Task: estimate the HSE06 result for neutral v_Ag in AuAgIn [I4mm] (27-atom supercell, referenced to the pure elements) (remark: doubtful: it includes the strain energy of another functional's geometry).
Answer: defect formation enthalpy ΔH_f 0.26 eV

Task: estimate the HSE06 result for the (010) face of La5FeAg2 [Pbam] (6.1 Å thick).
Answer: work function 3.07 eV

Q: What does TASK give for the (11-20) face of CoPtNi2Si5 [P3m1] (7.5 Å thick)?
A: The density of states within about 0.2 eV of the Fermi energy is 0.368 states/eV per atom.

Task: estimate the PBEsol result for Co3RhAs4P4 [P1].
Answer: volume per atom 14.4 Å³ per atom

Task: estimate the MS-PBEl result for the (100) face of SrMg2Sn2 [P4/nmm] (7.1 Å thick).
Answer: VBM depth below vacuum 2.96 eV

Q: What does MVS give for a (001)-oriented slab of ZrPdIn2 (thickness ≈ 10 Å, indices referred to the ordered cell, Tl substituted for the outermost In)?
A: The calculated energy gap is 0.00 eV.

Q: What does PBEsol+U give for S_O in MgMnC2O6 [R-3] (1 in every 18 substituted)?
A: The net magnetic moment of the simulation cell (spin only) is 15 μB and the largest atomic spin magnetic moment is 4.672 μB.

Task: estimate the optB86b-vdW result for neutral Hf_i in Hf4Bi2AsP [P-3m1] (supercell size: 32 atoms).
Answer: density of states within about 0.4 eV of the Fermi energy 0.380 states/eV per atom

Task: estimate the HSEsol result for Ta4Ir4Al7Pb [C2/m] (far configuration) (remark: doubtful: it includes the strain energy of another functional's geometry).
Answer: pair interaction energy (negative = attractive) 0.009 eV

Q: What does HSE06 give for Co_Cu in La2AuCu2 [P4/mbm] (1 in every 12 substituted) (remark: doubtful: it includes the strain energy of another functional's geometry)?
A: The substitutional energy is 0.71 eV.

Q: What does r2SCAN give for Fe2MnGeN [I4/mcm]?
A: The density of states within about 0.4 eV of the Fermi energy is 0.897 states/eV per atom, the spin polarization P close to the Fermi level is -40.77 % and the largest atomic spin magnetic moment is 2.686 μB.

Task: estimate the mBEEF result for the (100) surface of NbFeNiGa [I-4m2] (5.8 Å film) (remark: doubtful: it includes the strain energy of another functional's geometry).
Answer: surface formation energy 2.46 J m⁻²